DFT results

Within r²SCAN+D3(BJ)-ATM, Al₂InP₂Sb in P3m1 is found to have an isotropic aggregate VS of 3.081 km/s and a Debye characteristic temperature from elastic data of 350.5 K.